Calculated properties

Task: estimate the GW (G0W0@r²SCAN) result for P substituting for O (site 1 of 4) in La2TaNbO8 (space group P2) (12.5% P).
Answer: computed maximum gap around the Fermi energy 1.611 eV and computed HOMO-LUMO gap 1.611 eV

Experimentally, Ni (Fm-3m) has an ordered moment of 0.6 μB (fcc, for Ni, 0 K, neutron diffraction).
Task: estimate the PBEsol+SOC result for Ni (nickel).
Answer: density of states within about 0.4 eV of the Fermi energy 1.520 states/eV per atom, highest spin moment of any atom 0.646 Bohr magnetons and largest orbital moment magnitude on any atom 0.045 Bohr magnetons

Q: What does r²SCAN give for Ta₃Nb₂C₂N₃ (space group P3m1)?
A: The a is 2.986 Å and the c is 14.33 Å.

Q: What does HSE give for a CaRhBi₂(100) slab (space group P4/nmm) (t_film = 6.8 Å)?
A: The work function is 3.7 eV.